Calculated properties

formula & case & functional & remark & isotropic ¹³C hyperfine coupling a [MHz] & axial ¹³C hyperfine coupling b (A∥ = a + 2b) [MHz] \\
\hline
4H-SiC & Mo interstitial ($\mathrm{Mo_{i}}$), 4H polytype, charge +2, spin 1, about Cs symmetry, nucleus: C with 4 Si at 1.85 to 1.89 Å, 4.02 Å from the atom with the most spin, mean of 2 alike & r²SCAN on HSE06 geometries & the ground state is unsure; in a test radical the isotropic part was over 25% off the all-electron value & 6.59 & 1.10 \\
diamond (C) & divacancy (V2) ($\mathrm{Va_{C}}$–$\mathrm{Va_{C}}$), charge -1, spin 1/2, about Cs symmetry, nucleus: C with 3 C at 1.49 to 1.51 Å, 3.04 Å from the atom with the most spin, mean of 2 alike & r²SCAN on HSE06 geometries & may be spin-contaminated; in a test radical the isotropic part was over 25% off the all-electron value & -234 & -55.6 \\